* SrBi$_2$O$_3$(TeO$_3$) (#36): r2SCAN static dielectric constant κ 21.0
* KLi$_2$(CO$_3$)F (#182): HSE06+D3 E$_{form}$ -2.27 eV atom⁻¹
* In$_3$AsSe$_2$Br$_2$ (#44): HSE06 theoretical min. direct gap 1.97 eV
* CsRbCd$_2$F$_6$ (#123): r2SCAN high-frequency dielectric constant 2.42
* K$_3$BN$_2$ (#136): HSE06 theoretical min. direct gap 2.47 eV
* CsVWO$_6$ (#46): r2SCAN average volume per atom 14.8 A^3/atom
* Na$_2$PtAg$_3$ (#166): r2SCAN crystallographic density D$_x$ 7.88 g/cm3, E$_{compound}$ − E$_{competing}$ phases 5 meV/atom, D(E$_F$) 0.25 per eV per atom
* HoCuSb2 (P4/nmm): r²SCAN+rVV10 E$_{form}$ -0.69 eV atom⁻¹